DFT results

Crystal  Symmetry  Case  Method  Remark  Result
monoclinic ZrO2  P21/c  As on O's site, on the O site with 3 Zr neighbours at a mean 2.09 Å, net spin 1 μB at charge +6 and 0 μB at charge +5, in a metastable form at charge +5  r2SCAN  it has rearranged away from the named sites; one charge is never the lowest (negative U); an unsure charge correction; such barriers missed their lab check, and real ones can be far lower  classical electron capture barrier at charge +6 from the configuration coordinate diagram 1.39 eV
zircon-type ZrSiO4  -  W at an interstitial site (W_i), atoms exchanged with reservoirs of the pure elements  HSE06  a lower state may be missing; a hybrid suits this metal reservoir poorly; not checked against measurements  defect formation energy of the +4 charge state for E_F at the valence band edge -6.48 eV
splitting of surface-bound CH3CH2OH into surface-bound CH2CH2OH and one H adatom on Mo(110) with C6H5C2H5 preadsorbed at an areal density of 1.7 nm⁻²  -  1.75 nm² cell, PhEt: ethylbenzene  optB88-vdW//rev-vdW-DF2  the same calculation in rev-vdW-DF2 missed its lab check on clean surfaces' barriers; the search may have missed a lower arrangement of the layer; any barrier to entering the layer is left out  transition-state energy referenced to the vapor-phase reactant -0.03 eV
extra carbon atom in an interstitial position near the Al2O3/SiC(0001) boundary (4H polytype)  -  1.1 Å deep in a-Al2O3 on Si-face 4H-SiC (0001), interface 1, bonded to 1 Al and 2 O in charge state +2, to 3 Al and 1 O in charge state -2  HSE06  one site in one model; a metastable level; includes a wider rearrangement of the stack; the defect moves or rebonds away from this site; not converged with the cell's size; its depth differs with its charge; this method missed its lab check  position of the -1/-2 charge transition level relative to the valence-band maximum of 4H-SiC 1.78 eV; (-1/-2) level below E_C of 4H-SiC 1.35 eV; thermodynamic transition level ε(-1/-2) relative to the valence band maximum of amorphous Al2O3 3.49 eV; E_CBM(a-Al2O3) − ε(-1/-2) 1.94 eV
amorphous gallium zinc oxide with an atomic Ga:Zn ratio of 1:1  -  36 Zn atoms, quenched structure 3, no defects  r2SCAN  such values missed their lab check; a learned potential made the glass  average magnitude of the ⁶⁷Zn quadrupole coupling constant C_Q over all Zn atoms 23.1 MHz; mean absolute ⁶⁷Zn quadrupolar coupling constant C_Q over the 31 sites coordinated by 4 O atoms 22.3 MHz; mean absolute ⁶⁷Zn quadrupolar coupling constant C_Q over the 3 sites coordinated by 5 O atoms 12.3 MHz
a Ge vacancy near the interface of pseudomorphic Si on Si0.75Ge0.25(001)  -  2.1 Å into the Si0.75Ge0.25 from interface 1, at a site bonded to 4 Si  TASK  one site in one model; shallow levels aren't counted; a nearby site is lower; a lower state of another sort isn't counted  equilibrium trap charge state with the Fermi level at E_v of Si0.75Ge0.25 0.00 e; stable defect charge state at E_F = E_C of Si0.75Ge0.25 -2 e
α-Al2O3  R-3c, #167  H-for-O substitution (H_O), net charge -2 e, 1 unpaired e⁻, H relaxed off-site as in an interstitial-vacancy complex, free-carrier scattering not included, orientation-averaged  HSE06 (partly with r2SCAN force constants) + T-matrix and Boltzmann transport  the same calculation in r2SCAN missed its lab check on dopants that give free carriers; the defect's scattering is probably a little low; leaves out scattering by the defect's spin or reorientation  n_defect for a 10% reduction in κ_L at 300 K 1.6e+19 per cm³; n_defect for a 50% reduction in κ_L at 300 K 2.3e+20 per cm³
gas-phase ligand-exchange reaction SiHCl(CH3)2 + BH3 → SiH2ClCH3 + BH2CH3  -  -  ωB97X-D3(BJ)  -  Si-H bond length in the first product (bond formed by the reaction) 1.48 Å; Mayer's bond order for the new silicon-hydrogen bond in the first-listed product 0.95; Si Hirshfeld charge (first product) 0.35 e; newly formed B–C bond distance in product 2 1.56 Å; Mayer bond index for the B-C bond formed in the second product 1.16; q(B) (Hirshfeld, second product) 0.18 e
free monolayer of h-BN  -  recoil ejection of B from the surface, 4.06 nm² slab at 0 K, outermost B launched along the outward normal, 3 bonds to substrate N  r2SCAN molecular dynamics  from the kinematics of one elastic head-on hit from behind, so not a sputtering threshold  He ion energy at which the maximum energy transfer equals the threshold recoil energy 25.0 eV; Ne ion energy at which the maximum energy transfer equals the threshold recoil energy 21.7 eV; Ar ion energy at which the maximum energy transfer equals the threshold recoil energy 29.4 eV; Kr ion energy at which the maximum energy transfer equals the threshold recoil energy 48.7 eV; Xe ion energy at which the maximum energy transfer equals the threshold recoil energy 70.2 eV; electron beam energy at the knock-on threshold 89.4 keV
W(NtBu)2(NMe2)2 adsorbed on hydroxylated bixbyite In2O3(111), with 3.4 bridging OH per nm²  -  adsorbed as the whole molecule, 0.56 per square nanometre  r2SCAN+rVV10  a bond of the surface opens  minimum N-In distance between adsorbate N and surface In 2.46 Å; minimum W-O distance between adsorbate W and surface O 2.09 Å; minimum H-bond length, surface O-H···N (H···acceptor distance) 2.15 Å; largest W-N bond length change, adsorbed minus free molecule 0.182 Å; largest C-N bond length change, adsorbed minus free molecule 0.029 Å
V_Si near the Si2N2O/Si(001) interface  -  4-fold Si-coordinated site in Si, 9.0 Å away from interface 2, E_F = E_V(Si), μ from elemental Si  HSE06  one site in one model; a nearby site is lower; a lower state of another sort isn't counted; not checked against measurements  formation energy (q = +1) 3.99 eV
near-interfacial oxygen vacancy in the Al2SiO5/GaN(0001) system  -  3.3 Å deep in amorphous Al2SiO5, from the Ga-face GaN(0001) interface (no. 1), at a site with bonds to 2 Al and 1 Si  HISS  one site in one model; includes a wider rearrangement of the stack; not converged with the cell's size; a lower structure may be missing; the same calculation in HSE06 missed its lab check  E(+2/0) − E_V, with E_V of GaN 3.56 eV
epitaxial Al0.25Ga0.75N on GaN(0001) with no misfit strain relaxation  -  Ga atom (bonded to 3 N at 1.97 to 2.10 Å and 1 Ga at 2.67 Å; 1.8 Å from the defect's centre; 6.4 Å into the GaN from the interface at the Ga face (0001) of GaN) at an N vacancy (charge -1; 6.2 Å into the GaN from the interface at the N face (000-1) of GaN) in a stack  HSE06 ΔSCF  atoms' shifts narrowly missed their lab check; one small model of the interface; the alloy is an ordered stand-in  Ga 2p XPS chemical shift relative to the average binding energy inside defect-free GaN -0.86 eV
α-cristobalite SiO2(101) slab with single (Q3) silanols at a coverage of 4.9 nm⁻²  -  surface O atom (bonded to Si, and to Cr of the adsorbate; 0.4 Å below the adsorbate-free surface's top heavy atom) beside the adsorbed product of the step O-H* + CrO2Cl2 → O-CrO2Cl* + HCl, surface coverage 0.61 nm⁻²  r2SCAN ΔSCF on r2SCAN+rVV10 geometries  its lab check passed, but had no case like this; the product may have lower forms; less sure, as electrons probably drifted into a level that the hole pulls down  O 1s core ionization energy (relative to the vacuum level of the surface with no adsorbate, calibrated using one experimental peak) 538.21 eV; O 1s relative binding energy (substrate line set to zero) 0.24 eV; relaxation contribution to the O 1s chemical shift with respect to the substrate peak -1.04 eV
amorphous indium gallium zinc oxide with an atomic ratio of In:Ga:Zn = 1:3:2  -  O atom (bonded to 2 Ga and 1 Zn at 1.82 to 2.04 Å), quenched structure 8, no defects  HSE06 on r2SCAN geometries  such values missed their lab check; a learned potential made the glass  ¹⁷O C_Q 5.79 MHz
4H-SiC  P63mc  Cl on C's site next to vanadium (V, which isn't a vacancy) on Si's site, 4H polytype, charge +1, spin 3/2, on the quasi-cubic site of C and the quasi-cubic site of Si, about Cs symmetry, nucleus: Si with 4 C at 1.85 to 1.93 Å, 2.7 Å from the atom with the most spin, mean of 2 alike  PBEsol on HSE06 geometries  -  atomic spin population (Voronoi partitioning) 0.026 electrons